First-principles data

compound & symmetry & method & result \\
\hline
BaScAs$_2$O$_8$ & C2/m, No. 12 & r2SCAN & magnitude of the Sc quadrupole coupling constant 4.78 MHz; highest Sc NQR frequency 1.02 MHz; As-site V$_{zz}$ 4.23 ×10²¹ V/m²; asymmetry parameter of the electric field gradient at As 0.19; magnitude of the As quadrupole coupling constant 31.8 MHz; highest As NQR frequency 16.0 MHz \\
ZrBr$_2$Cl$_6$ & C2/c, No. 15 & r2SCAN+rVV10 & magnitude of the Br quadrupole coupling constant 974 MHz; highest Br NQR frequency 487 MHz \\
Mg2Ir3PdSn4 & P-4m2 & r2SCAN & magnitude of the Pd quadrupole coupling constant 154 MHz; highest Pd NQR frequency 46.3 MHz \\
V$_2$NaRbO$_6$ & C2/c, No. 15 & r2SCAN & magnitude of the Na quadrupole coupling constant 1.33 MHz; highest Na NQR frequency 0.756 MHz; V-site V$_{zz}$ -4.51 ×10²¹ V/m²; asymmetry parameter of the electric field gradient at V 0.47; magnitude of the V quadrupole coupling constant 5.67 MHz; highest V NQR frequency 1.19 MHz \\
Ag$_2$BaSiTe$_2$S$_2$ & C2, No. 5 & r2SCAN+rVV10 & magnitude of the S quadrupole coupling constant 16.1 MHz; highest S NQR frequency 8.96 MHz \\
Pt$_3$LaGe$_2$ & P6$_3$/mmc, No. 194 & r2SCAN & magnitude of the Ge quadrupole coupling constant 21.9 MHz; highest Ge NQR frequency 3.65 MHz \\
Cu$_2$K$_2$CsF$_7$ & I4/mmm, No. 139 & r2SCAN+U & magnitude of the K quadrupole coupling constant 1.35 MHz; highest K NQR frequency 0.676 MHz; Cu-site V$_{zz}$ 29.8 ×10²¹ V/m²; asymmetry parameter of the electric field gradient at Cu 0.00; magnitude of the Cu quadrupole coupling constant 158 MHz; highest Cu NQR frequency 79.2 MHz \\
VNb$_6$Ta$_2$ & P$\bar{1}$, No. 2 & r2SCAN & magnitude of the V quadrupole coupling constant 0.537 MHz; highest V NQR frequency 0.114 MHz \\